At the r2SCAN ΔSCF on r2SCAN+rVV10 geometries level, a surface O atom (bonded to Si, and to Si of the adsorbate; 0.4 Å below the adsorbate-free surface's top heavy atom) beside the adsorbed product of the step O-H* + SiMe2(NMe2)2 → O-SiMe2(NMe2)* + HNMe2 on SiO₂ (amorphous, 4.1 surface OH per nm²) (adsorbed at an areal density of 0.69/nm²) (remark: its lab check passed, but had no case like this; one small patch, and a learned potential made the glass; the surface is metastable, as it has a lower form; the product may have lower forms) shows a core-level O 1s binding energy (from the vacuum level of the adsorbate-free surface, calibrated to one measured line) of 537.92 eV, a core-level O 1s binding-energy shift (relative to the substrate's own line) of -0.29 eV, an initial-state part of the O 1s shift (relative to the substrate's own line) of -0.29 eV and a final-state (screening) part of the O 1s shift (relative to the substrate's own line) of 0.00 eV.
According to HSE06 ΔSCF on r2SCAN+rVV10 geometries, an O atom (in OH; bonded to H, and to Si of the surface; accepting an H bond from O) of reacted H2O2 (split into 2 × OH (on Si)) on (2×1)-reconstructed Si(100) surface with one Si–OH and one Si–H per dimer, all Si–OH on the same side of the row (adsorbed at an areal density of 0.85/nm²) (remark: other products may be lower) has a core-level O 1s binding energy (from the vacuum level of the adsorbate-free surface, calibrated to one measured line) of 537.21 eV.
At the PBEsol ΔSCF on r2SCAN+rVV10 geometries level, an O atom (bonded to C and Si, and to Al of the surface; O-C 1.45 Å, O-Si 1.74 Å, O-surface Al 2.07 Å) of intact adsorbed Si(OEt)4 on pristine NiAl (110) facet (adsorbed at an areal density of 1.08/nm²) (remark: its lab check passed, but had no case like this; partly dissociated, with a bond stretched by over 18%) shows a core-level O 1s binding energy (from the Fermi level, calibrated to one measured line) of 532.61 eV.
According to r2SCAN ΔSCF on r2SCAN+rVV10 geometries, an O atom (bonded to 3 Rh of the surface) of reacted N2O (split into N2 (on Rh) and O (on Rh)) on adsorbate-free Rh(111) (adsorbed at an areal density of 1.01/nm²) (remark: other products may be lower) has a core-level O 1s binding energy (from the Fermi level, calibrated to one measured line) of 529.78 eV.
At the HSE06 ΔSCF on r2SCAN+rVV10 geometries level, a surface O atom (bonded to 3 Al; accepting an H bond from O; 2.9 Å below the adsorbate-free surface's top heavy atom) beside intact adsorbed BCl3 on Al₂O₃ (amorphous, 7.2 surface OH per nm²) (adsorbed at an areal density of 0.90/nm²) (remark: its lab check passed, but had no case like this; one small patch, and a learned potential made the glass; the surface is metastable, as it has a lower form; a bond of the surface opens) shows a core-level O 1s binding energy (from the vacuum level of the adsorbate-free surface, calibrated to one measured line) of 535.86 eV and a core-level O 1s binding-energy shift (relative to the substrate's own line) of -0.13 eV.
At the PBEsol ΔSCF on r2SCAN+rVV10 geometries level, an O atom (in C6H15O3Si; bonded to C and Si) of reacted Si(OEt)4 (split into C6H15O3Si (on W) and C2H5O (on W)) on adsorbate-free W(110) (adsorbed at an areal density of 0.88/nm²) (remark: its lab check passed, but had no case like this; other products may be lower) shows a core-level O 1s binding energy (from the Fermi level, calibrated to one measured line) of 531.99 eV.
According to PBEsol ΔSCF on r2SCAN+rVV10 geometries, a surface O atom (bonded to 2 H and Hf; donating an H bond to O; 0.1 Å above the adsorbate-free surface's top heavy atom) beside intact adsorbed HfBr4 on (1̄11)-oriented monoclinic HfO₂ after surface hydroxylation (2.3 × 10¹⁴ terminal and 2.3 × 10¹⁴ bridging OH groups/cm²) (adsorbed at an areal density of 0.76/nm²) (remark: its lab check passed, but had no case like this; at best metastable, as a reacted form is lower; a bond of the surface opens) has a core-level O 1s binding energy (from the vacuum level of the adsorbate-free surface, calibrated to one measured line) of 538.72 eV and a core-level O 1s binding-energy shift (relative to the substrate's own line) of 3.37 eV.
At the r2SCAN ΔSCF on r2SCAN+rVV10 geometries level, an O atom (in O3Ru; bonded to Ru, and to Ru of the surface) of the adsorbed product of the step RuO4 → RuO3* + O* on bare Ru(0001) (coverage 0.99 per nm²) (remark: its lab check passed, but had no case like this; the product may have lower forms) shows a core-level O 1s binding energy (from the Fermi level, calibrated to one measured line) of 529.35 eV.
According to PBEsol ΔSCF on r2SCAN+rVV10 geometries, an O atom (in C5H7O2; bonded to C, and to Zr of the surface) of reacted acetylacetone (enol) (split into C5H7O2 (on Zr) and H (on O)) on hydroxylated (1̄11) surface of monoclinic ZrO₂ with 4.5 bridging OH groups per nm² (adsorbed at an areal density of 0.75/nm²) (remark: its lab check passed, but had no case like this; other products may be lower) has a core-level O 1s binding energy (from the vacuum level of the adsorbate-free surface, calibrated to one measured line) of 536.30 eV and a core-level O 1s binding-energy shift (relative to the substrate's own line) of 1.47 eV.
According to r2SCAN ΔSCF on r2SCAN+rVV10 geometries, a surface O atom (bonded to Si, and to Hf of the adsorbate; level with the adsorbate-free surface's top heavy atom) beside the adsorbed product of the step O-H* + HfCl4 → O-HfCl3* + HCl on Si₀.₅Ge₀.₅(100) with all dimers as OH–Si–Ge–H, alternating in orientation along the row (adsorbed at an areal density of 0.82/nm²) (remark: its lab check passed, but had no case like this; one random arrangement of the alloy; the product may have lower forms) has a core-level O 1s binding energy (from the vacuum level of the adsorbate-free surface, calibrated to one measured line) of 536.15 eV.
At the PBEsol ΔSCF on r2SCAN+rVV10 geometries level, a surface O atom (bonded to 3 Mo, and to Ti of the adsorbate; 0.1 Å above the adsorbate-free surface's top heavy atom; one of 2 alike) beside the adsorbed product of the step Ti(NMe2)4 → Ti(NMe2)3* + NMe2* on 0.5 ML O(3-fold hollow)/Mo(110)-(2×1) (adsorbed at an areal density of 0.89/nm²) (remark: its lab check passed, but had no case like this; the product may have lower forms) shows a core-level O 1s binding energy (from the Fermi level, calibrated to one measured line) of 530.94 eV.
At the r2SCAN ΔSCF on r2SCAN+rVV10 geometries level, an O atom (bonded to H and C, and to Cu of the surface; donating an H bond to O) of intact adsorbed hexafluoroacetylacetone (enol) on adsorbate-free Cu(111) (adsorbed at an areal density of 1.14/nm²) (remark: its lab check passed, but had no case like this) shows a core-level O 1s binding energy (from the Fermi level, calibrated to one measured line) of 532.33 eV.
At the r2SCAN ΔSCF on r2SCAN+rVV10 geometries level, a surface O atom (bonded to Ga and In, and to In of the adsorbate; 0.8 Å below the adsorbate-free surface's top heavy atom; one of 2 alike) beside reacted InEt3 (split into C4H10In (on O) and C2H5 (on In)) on bare a-InGaZnO₄ (adsorbed at an areal density of 0.86/nm²) (remark: its lab check passed, but had no case like this; one small patch, and a learned potential made the glass; other products may be lower) shows a core-level O 1s binding energy (from the vacuum level of the adsorbate-free surface, calibrated to one measured line) of 536.00 eV, a core-level O 1s binding-energy shift (relative to the substrate's own line) of -0.04 eV, an initial-state part of the O 1s shift (relative to the substrate's own line) of -0.11 eV and a final-state (screening) part of the O 1s shift (relative to the substrate's own line) of 0.07 eV.
At the r2SCAN ΔSCF on HSE06 geometries level, the mean line of the regular O atoms inside the amorphous HfO2 in a stack of Al-incorporated HfO₂/SiO₂ on Si(001) (remark: one small model of the interface; includes this model's interface dipole) shows a core-level O 1s binding energy (from the valence band maximum of Si, calibrated to one measured line) of 531.18 eV.
At the PBEsol ΔSCF on r2SCAN geometries level, an O atom (bonded to 1 Nb at 1.94 Å and 2 Hf at 2.05 to 2.24 Å; bonded to the added Nb; 4.3 Å into the monoclinic HfO2(010) from the electrode's outer plane) at Nb on Hf's site (2.9 Å into the monoclinic HfO2(010) from the electrode's outer plane) in a stack of (010)-oriented monoclinic HfO₂ between two (001)-oriented TiN electrodes with O added at an areal density of 3.7 nm⁻² (remark: atoms' shifts narrowly missed their lab check; one small model of the interface; the oxide's binding energies are probably too high) shows a core-level O 1s binding energy (from the Fermi level, calibrated to one measured line) of 530.62 eV.
At the RPBE ΔSCF on r2SCAN+rVV10 geometries level, an O atom (bonded to C, and to 2 Ir of the surface) of intact adsorbed HCHO on bare Ir(111) (coverage 0.98 per nm²) (remark: at best metastable, as a reacted form is lower) shows a core-level O 1s binding energy (from the Fermi level, calibrated to one measured line) of 530.63 eV.
According to HSE06 ΔSCF on r2SCAN+rVV10 geometries, an O atom (bonded to C and Zr; one of 4 alike) of gaseous tetraisopropoxozirconium (Zr(OiPr)4) (isolated molecule) (remark: its lab check passed, but lacked some of these elements) has a core-level O 1s binding energy (from the vacuum level, calibrated to one measured line) of 536.27 eV and a core-level O 1s binding-energy shift (relative to O bonded to 2 H in gaseous H2O) of -3.63 eV.
According to r2SCAN ΔSCF, the mean line of the regular O atoms 3 to 5.5 Å from the metal in the amorphous Al2O3 in a stack of metal-insulator-metal stack (amorphous Al₂O₃, TiN(001) electrodes, O excess of 5.2 atoms/nm²) (remark: one small model of the interface; the stack has a lower, rebuilt form; the oxide's binding energies are probably too high) has a core-level O 1s binding energy (from the Fermi level, calibrated to one measured line) of 530.75 eV.
According to PBEsol ΔSCF on r2SCAN+rVV10 geometries, an O atom (in C8H10O2Ru; bonded to C; one of 2 alike) of the adsorbed product of the step Ru(dmbd)(CO)3 → Ru(dmbd)(CO)2* + CO (dmbd = 2,3-dimethylbutadiene) on β-Si₃N₄ (0001) with surface densities of 6.0 nm⁻² for NH₂ and 6.0 nm⁻² for NH (adsorbed at an areal density of 0.67/nm²) (remark: its lab check passed, but had no case like this; the product may have lower forms) has a core-level O 1s binding energy (from the vacuum level of the adsorbate-free surface, calibrated to one measured line) of 536.57 eV.
At the LAK ΔSCF on r2SCAN geometries level, an O atom (bonded to 3 Hf at 2.09 to 2.19 Å and 1 Pt at 2.14 Å; 1.9 Å into the amorphous HfO2 from the electrode's outer plane) in a stack of Pt(111)/a-HfO₂/Pt(111) (remark: atoms' shifts narrowly missed their lab check; one small model of the interface; the stack has a lower, rebuilt form; the oxide's binding energies are probably too high) shows a core-level O 1s binding energy (from the Fermi level, calibrated to one measured line) of 529.61 eV.
According to PBEsol ΔSCF on r2SCAN+rVV10 geometries, a surface O atom (bonded to H and 2 Zn; accepting an H bond from O; 0.1 Å above the adsorbate-free surface's top heavy atom) beside reacted EtOH (split into C2H5O (on Zn) and H (on O)) on hydroxylated wurtzite ZnO(0001) (5.6 bridging OH/nm²) (adsorbed at an areal density of 0.92/nm²) (remark: the slab has an unscreened polarization field; the slab's own field lowers the top's lines by roughly 0.2 eV against the substrate's; other products may be lower) has a core-level O 1s binding energy (from the vacuum level of the adsorbate-free surface, calibrated to one measured line) of 534.78 eV and a core-level O 1s binding-energy shift (relative to the substrate's own line) of 1.26 eV.
According to RPBE ΔSCF on r2SCAN+rVV10 geometries, an O atom (bonded to H and C, and to Ni of the surface) of intact adsorbed CF3COOH on pristine NiSi(010) in the Pnma setting with b as the smallest lattice parameter (adsorbed at an areal density of 0.89/nm²) (remark: its lab check passed, but had no case like this; the thin slab distorts; the surface is metastable, as it has a lower form; at best metastable, as a reacted form is lower) has a core-level O 1s binding energy (from the Fermi level, calibrated to one measured line) of 533.13 eV.
At the r2SCAN ΔSCF on r2SCAN+rVV10 geometries level, an O atom (in ClMoO2; bonded to Mo) of the adsorbed product of the step MoO2Cl2 → MoO2Cl* + Cl* on pristine AlN (101̄0) facet (adsorbed at an areal density of 1.08/nm²) (remark: its lab check passed, but had no case like this; the product may have lower forms) shows a core-level O 1s binding energy (from the vacuum level of the adsorbate-free surface, calibrated to one measured line) of 535.63 eV.
According to HSE06 ΔSCF on r2SCAN+rVV10 geometries, a surface O atom (bonded to Ti; accepting an H bond from N, accepting 2 H bonds from O; 0.2 Å below the adsorbate-free surface's top heavy atom) beside reacted BuNH2 (turned into C4H12N (with H from the slab, with no bond to the surface)) on hydroxylated anatase TiO₂(001) surface (4.7 terminal OH/nm²) (adsorbed at an areal density of 0.78/nm²) (remark: the real surface's full reconstruction is left out; other products may be lower) has a core-level O 1s binding energy (from the vacuum level of the adsorbate-free surface, calibrated to one measured line) of 535.27 eV and a core-level O 1s binding-energy shift (relative to the substrate's own line) of -0.49 eV.